Calculated properties

According to DFT-PBEsol, Ni₃Sb (No. 194) (external pressure of 10 GPa) has a density of states within about 0.2 eV of the Fermi level of 0.720 states/eV per atom.
At the DFT-PBEsol level, BrI₂Na₃ (No. 44) shows an energy of formation of -1.41 eV per atom.
According to SevenNet-l3i5 (machine-learned potential), Au₄In₃Sb₃ (No. 156) (-1% isotropic strain within the (0001) plane) has a volume of 24.8 Å³ per atom.
At the DFT-r2SCAN level, GeSc₂Ti (No. 63) shows a net moment of 0.90 μB per atom.
At the DFT-r2SCAN level, Al₂AsBP₂ (No. 156) shows a hole mass (harmonic mean over directions) of 0.325 m_e.
At the DFT-PBEsol level, PdSbZr (No. 62) shows an energy of formation of -0.80 eV per atom.
According to DFT-PBEsol, Hf₃Mo₄ (No. 139) has a calculated band gap of 0.00 eV.
At the HSE06+D3 level, HfSe₆Sn₂ (No. 148) (-1% isotropic strain within the (0001) plane) shows a strain normal to the (0001) plane of 0.624 %.
According to DFT-PBEsol, As₂La₂Ni₂SiSn (No. 99) has a density of states within about 0.2 eV of the Fermi level of 0.615 states/eV per atom, a shear modulus (Hill average) of 29.22 GPa, a Young's modulus (Hill average) of 78.08 GPa, an elastic constant C11 of 131.6 GPa, an elastic constant C12 of 62.70 GPa and an elastic constant C13 of 51.15 GPa.
At the DFT-PBEsol level, Mn₂Np (No. 227) (remark: doubtful: the run may have ended in a false, metastable or unconverged electronic or spin state) shows a density of 14.55 g/cm³, a mean distance to the nearest neighbour of 2.549 Å, a lattice constant a of 6.817 Å and a mean distance from the Mn site to its 6 nearest neighbours of 2.410 Å.
According to DFT-PBEsol, AlCuNi (No. 74) has a volume of 12.3 Å³ per atom.
According to MACE-MPA-0 (machine-learned potential), HgPb₂Se₄Zn (No. 47) has a lowest optical phonon at the zone centre (negative if imaginary) of -85.16 cm⁻¹.